LDA gives NiCd2Zn3O6 in R3 (remark: doubtful: it includes the strain energy of another functional's geometry) a ΔEf of -1.3 eV per atom.

SevenNet-l3i5 (machine-learned potential) gives Hf2RuN3 in I4/mmm a ΔEf of -1.1 eV per atom.

PBEsol predicts that In₇NAs₆ in R3m has a ΔEf of -0.1 eV per atom.

HSE06 gives Co₂NbSi₂ in I4/mmm a ΔEf of -0.4 eV per atom.

PBEsol gives HfSn₃Zr₄O₂ in Fmmm a ΔEf of -1.0 eV per atom.

PBEsol predicts that PtPdAgGa in P4mm has a ΔEf of -0.4 eV per atom.

LDA predicts that BiAsTe3 in Cm has a ΔEf of -0.1 eV per atom.

PET-OMat-S (machine-learned potential) predicts that Cd3GeN in Pm-3m has a ΔEf of 0.5 eV per atom.